gadolinium and niobium co-doped tetragonal-phase HfO2 (P42/nmc), at 3.12% and 3.12% of cation sites, respectively, cell and ions relaxed to zero stress, single Hf30GdNbO64 SQS cell / HSE06 on r²SCAN+rVV10 geometries (remark: not checked against measurements; 4f levels left out) / highest filled level relative to the polar Pca21 phase's (aligned at the anions) -0.15 eV / lowest empty level relative to the polar Pca21 phase's (aligned at the anions) 0.19 eV
non-crystalline SiO2 with 4.1 surface OH groups per square nanometer, reaction Ru(tmm)(CO)3 → Ru(tmm)(CO)2* + CO (Ru(tmm)(CO)3 = tricarbonyl(trimethylenemethane)ruthenium) at a full inhibitor layer of acetic acid (bound by AcOH + OH* → C2H3O2* + H2O; 3.4 per nm²), less one molecule per cell,, 1.45 nm² supercell / rev-vdW-DF2//r²SCAN+rVV10 (remark: not checked against measurements; one patch of a glass that a learned potential made; the slab has a lower form) / transition-state energy (relative to the separated reactants) 1.29 eV / activation barrier (from the adsorbed state) 1.82 eV / shift of the transition-state energy by the inhibitor (inhibited less uninhibited surface, each at its best site) 0.21 eV / reaction energy (from the separated reactants to the adsorbed products) 1.16 eV / reaction energy (from the separated reactants to the separated products) 1.40 eV
supported Au_5 cluster on bare GaAs(110), most stable flat-lying geometry / r²SCAN+rVV10 (remark: may include a change of the surface itself; the flat form isn't level) / shortest Au-Au distance within the cluster 2.64 Å / shortest distance to a surface As atom 2.40 Å / net Bader charge on the cluster -0.69 e / net Hirshfeld spin moment on the cluster 0.0 μB / adhesion energy against the free cluster frozen in this shape (positive if bound) 6.22 eV
Ti(N(CH3)2)3Cp(NH) adsorbed on N/Ti-terminated TiN(100) / r²SCAN+rVV10//rev-vdW-DF2 (remark: the same calculation in rev-vdW-DF2 missed its lab check) / formation energy (against Ti(s), CH4(g), NH3(g) and H2(g)) 8.71 eV
Si(100)-(2×1) with the dangling bond of every dimer atom saturated by one H, C atom (in C2H6Al; bonded to 3 H and Al; one of 2 alike) of the adsorbed product of the step Si-H* + AlMe3 → Si-AlMe2* + CH4, 0.85 nm⁻² coverage / HSE06 ΔSCF on r²SCAN+rVV10 geometries (remark: its lab check passed, but had no case like this; the product may have lower forms) / core-level C 1s binding energy (from the vacuum level of the adsorbate-free surface, calibrated to one measured line) 288.55 eV
bare, unpassivated (110) NiAl, surface Ni atom (bonded to 6 Al and 4 Ni, and to Ti of the adsorbate; 0.1 Å below the adsorbate-free surface's top heavy atom) beside intact adsorbed TiI4, 1.08 nm⁻² coverage / RPBE ΔSCF on r²SCAN+rVV10 geometries (remark: its lab check passed, but had no case like this; at best metastable, as a reacted form is lower) / core-level Ni 2p3/2 binding energy (from the Fermi level, calibrated to one measured line) 853.34 eV / core-level Ni 2p3/2 binding-energy shift (relative to the substrate's own line) 0.46 eV
Hf (P63/mmc), Ru migration by the vacancy mechanism, on Hf's site, paired with a vacancy of Hf / optB86b-vdW on r²SCAN geometries (remark: the same calculation in r2SCAN missed its lab check on differences between solutes) / activation energy of diffusion with equilibrium vacancies 2.98 eV / activation energy of diffusion at a fixed vacancy concentration 0.66 eV
bare Mo(110) slab, reaction MoOCl4 → MoOCl4* (between the inhibitors) at a full inhibitor layer of butanethiol (bound by BuSH → C4H9S* + ½ H2; 5.9 per nm²), surface cell area 1.54 nm², p = 10 Pa / transition-state theory on rev-vdW-DF2//r²SCAN+rVV10 (remark: not checked against measurements; each molecule is taken to wait as the bound ion; from a constrained structure, not a true saddle; the adsorbed precursor is ionized, so this holds only at about one per cell; the inhibitors move aside, over an unknown barrier; the top may be a constrained point on the way into the layer; with estimated vibrations) / log10 of the net rate per site in s⁻¹, ignoring competing reactions (250 °C) -11.1 / log10 of the net rate per site in s⁻¹, ignoring competing reactions (400 °C) -7.3 / log10 of the net rate per site in s⁻¹, ignoring competing reactions (550 °C) -6.0
amorphous InGaZnO_x (In/Ga/Zn molar ratio 5/1/6), O atom (bonded to 2 In, 1 Ga and 1 Zn; 3.48 Å from the defect) at an O vacancy (charge 0; the missing O was bonded to 2 In, 1 Ga and 1 Zn; nearest metals Ga at 1.6 Å, In at 1.8 Å, Zn at 2.3 Å, In at 2.7 Å and In at 3.5 Å) / HSE06 on r²SCAN geometries (remark: such values missed their lab check; a learned potential made the glass) / quadrupole coupling C_Q of ¹⁷O 2.70 MHz
an O vacancy holding one H in amorphous In-Ga-Zn oxide (In:Ga:Zn = 1:3:2), mean over 5 sites with 2 Ga + 1 Zn around the site / HSE06 (remark: a learned potential made the glass; not checked against measurements) / reaction energy per H of filling the vacancy from H2 gas (negative if favourable) (charge 0 when empty and +1 when filled, Fermi level at the conduction band minimum) 0.18 eV / reaction energy per H of filling the vacancy from H2 gas (negative if favourable) (charge +2 when empty and +1 when filled, Fermi level at the conduction band minimum) -1.28 eV
amorphous InGaZnO4 (cooled at 3 K/ps), O atom (bonded to 2 Ga and 1 Zn; to 3 Ga without the defect; 2.70 Å from the defect) at an O vacancy (charge +2; the missing O was bonded to 1 In, 1 Ga and 2 Zn; nearest metals Zn at 2.1 Å, Zn at 2.3 Å, In at 2.5 Å, Zn at 3.0 Å and Ga at 3.1 Å) / HSE06 on r²SCAN geometries (remark: such values missed their lab check; a learned potential made the glass; includes a lasting rearrangement of the glass) / quadrupole coupling C_Q of ¹⁷O 3.70 MHz
rutile stannic oxide, substitutional vanadium impurity at the Sn site, charge state +1, free-carrier scattering neglected, directionally averaged / r²SCAN + T-matrix and Boltzmann transport (remark: this method missed its lab check on dopants that give free carriers; the defect's scattering is probably a little low; the change in the bonds probably reaches beyond the atoms calculated) / lattice thermal conductivity at 300 K (1e17 defects/cm³) 47.1 W/(m K) / lattice thermal conductivity at 300 K (1e18 defects/cm³) 47.0 W/(m K) / lattice thermal conductivity at 300 K (1e19 defects/cm³) 45.4 W/(m K) / lattice thermal conductivity at 300 K (1e20 defects/cm³) 36.5 W/(m K) / lattice thermal conductivity at 300 K (1e21 defects/cm³) 18.4 W/(m K)
gaseous TaCl4(OSiH3), name: tetrachloro(siloxo)tantalum / ωB97X-D3(BJ) / largest Cl-Ta-O angle 117 degrees
CHNH2* dissociation into NH2* and CH* on Ru(0001) / r²SCAN+rVV10//rev-vdW-DF2 (remark: not checked against measurements) / reaction energy (each species adsorbed separately) -0.88 eV
β-trisilicon tetranitride (No. 176), Ge_N center, charge 0, spin 1/2, on the N site with 3 Si at a mean 1.73 Å, about C3h symmetry, nucleus: Si with 3 N at 1.71 to 1.73 Å and 1 Ge at 2.14 Å, 2.14 Å from the atom with the most spin, mean of 3 alike / HSE06 (remark: this charge is never the stable one; the isotropic part lacks core polarization) / principal ²⁹Si hyperfine value (smallest in size) 29.1 MHz / principal ²⁹Si hyperfine value (middle in size) 32.2 MHz / principal ²⁹Si hyperfine value (largest in size) 36.1 MHz
the reaction Cu(acac)2* → Cu(acac)* + acac* on Al-terminated θ-CuAl2(001) precovered with 1.6 CH3CH(CH2)CH3 per nm², 1.83 nm² cell, acac: acetylacetonate / harmonic transition-state theory on rev-vdW-DF2 (remark: this method missed its lab check on clean surfaces' barriers; a bond is so stretched that an adsorbate may be little more than its pieces; the layer rearranges into a lower form than its reference; a pose with a barely broken bond is lower; an adsorbed state may be short-lived; it may split as it lands; the surface itself rearranges; counts from the reactant's rearranged layer; no saddle, as the path falls straight to the products; may be too fast, as any rise to the separated fragments isn't counted) / log10 of the forward rate constant in s⁻¹ (200 °C) 12.9 / log10 of the forward rate constant in s⁻¹ (300 °C) 12.9 / log10 of the forward rate constant in s⁻¹ (400 °C) 12.8
W2N (ditungsten nitride) (No. 141) / r2SCAN (remark: not checked against measurements; the lattice has imaginary phonons at 295 K in one or more functionals) / share of the Fermi surface area (open sheets) 33 % / share of the Fermi surface area (closed electron pockets) 63 % / share of the Fermi surface area (closed hole pockets) 4 %
gaseous MoCp(OH)2⁺, cation of: (cyclopentadienyl)dihydroxomolybdenum / ωB97M-V//ωB97X-D3(BJ) (remark: a ground state's spin is unsure) / ground-state spin multiplicity 1
β-gallia, As_O center, charge 0, spin 1/2, on the O site with 3 Ga at a mean 1.91 Å, about Cs symmetry, nucleus: Ga with 5 O at 1.94 to 2.17 Å and 1 As at 2.34 Å, 2.34 Å from the atom with the most spin, mean of 2 alike / HSE06 (remark: this charge is never the stable one; the isotropic part lacks core polarization) / isotropic ⁶⁹Ga hyperfine coupling a 80.5 MHz / axial ⁶⁹Ga hyperfine coupling b (A∥ = a + 2b) 7.36 MHz
W(110) (clean surface), Hf atom (bonded to 4 F, and to W of the surface) of intact adsorbed HfF4, 0.88 nm⁻² coverage / r²SCAN ΔSCF on r²SCAN+rVV10 geometries (remark: its lab check passed, but had no case like this; its calibration, in a metal, may not carry over; less sure for a transition metal in a compound) / core-level Hf 4f7/2 binding energy (from the Fermi level, calibrated to one measured line) 15.67 eV
layered hexagonal phase of AlN with a scandium cation fraction of 25%, constrained to stay flat, Al36Sc12N48 SQS supercell, one configuration, coherent with wurtzite (0001) at -3% biaxial strain / r2SCAN (remark: not checked against measurements) / energy relative to the wurtzite film 534.5 meV per formula unit
SiC (carborundum) (No. 216), O substituting for C at an extrinsic stacking fault (ESF) on (111), net charge 0 e / HSE06 on r²SCAN geometries (remark: not checked against measurements; a lower structure may be missing) / segregation energy (on the site nearest the fault plane, negative if bound) 0.388 eV / segregation energy (on the lowest site near the fault, negative if bound) 0.335 eV
fluorinated monoclinic HfO2(-111), with 18.3 F per nm², band of the antisymmetric Hf-F stretch of F bonded to three Hf (mixed with the Hf-F stretch of F bonded to two Hf; 3 modes per cell), cell area 1.3 nm² / PBEsol (remark: not checked against measurements; rough, from few k-points) / infrared intensity (per cell, summed over both in-plane directions) 95 km/mol
Cu(111) (clean surface), surface Cu atom (bonded to H and 9 Cu, and to Si of the adsorbate; 0.1 Å above the adsorbate-free surface's top heavy atom; one of 2 alike) beside intact adsorbed SiH3Cl, 1.14 nm⁻² coverage / PBEsol ΔSCF on r²SCAN+rVV10 geometries (remark: its lab check passed, but had no case like this; at best metastable, as a reacted form is lower) / core-level Cu 2p3/2 binding energy (from the Fermi level, calibrated to one measured line) 933.43 eV / core-level Cu 2p3/2 binding-energy shift (relative to the substrate's own line) 0.62 eV
aqueous [Cu(C2H4NO2)(H2O)4]⁺, octahedral, doublet, ligand bound by 1 amine N and 1 carboxyl O; ligand, in any protonation state: glycinate / ωB97M-V/SMD//B3LYP-D4 with no outer waters / HOMO energy -10.010 eV / LUMO energy (may be a diffuse state) -0.470 eV / continuum solvation energy -408.2 kJ/mol / dipole moment (about the center of mass) 18.28 D
amorphous InGaZnO_x (In/Ga/Zn molar ratio 4/1/1), O atom (bonded to 3 In and 1 Zn at 1.87 to 2.44 Å), undefected host, quenched structure no. 1 / LAK on r²SCAN geometries (remark: such values missed their lab check; a learned potential made the glass) / quadrupole coupling C_Q of ¹⁷O 2.42 MHz
the gas-phase reaction GaCl2(OPh) → GaCl2 + OPh / ωB97M(2)//PBE0-D3(BJ) (remark: not checked against measurements) / bond dissociation enthalpy at 298 K 295.2 kJ/mol
vapor-phase ligand metathesis of TiCl4 with Si2H6 giving TiHCl3 and SiH3SiH2Cl / ωB97M-V//ωB97X-D3(BJ) / Eckart tunneling factor at the highest transition state (100 °C) 1 / Eckart tunneling factor at the highest transition state (200 °C) 1 / Eckart tunneling factor at the highest transition state (300 °C) 1 / Eckart tunneling factor at the highest transition state (400 °C) 1
transfer of one hydrogen atom from Si3H8* to the surface, leaving SiH3SiH2SiH2*, on Ni/Si-terminated NiSi(111) with Si preadsorbed at an areal density of 2.6 nm⁻², surface cell area 1.16 nm² / RPBE//rev-vdW-DF2 (remark: the reactant is unbound in this method, so this means little) / activation barrier from the adsorbed reactant 0.81 eV
rutile titania, Hf_Ti center / r²SCAN with HSE06 band edges / only stable charge 0.00 e
gaseous SiH3(dmp), name: (3-dimethylaminopropyl)silane / ωB97M-V without VV10//ωB97X-D3(BJ) (remark: not checked against measurements) / mean static electronic polarizability 15.1 Å³
CH2CH adsorbed on Ir(111) precovered with 3.9 CH3C per nm², 1.03 nm² cell / RPBE//rev-vdW-DF2 (remark: the same calculation in rev-vdW-DF2 missed its lab check on clean surfaces; an adsorbed state may be short-lived) / change in adsorption energy from the clean surface (positive if weaker) 0.39 eV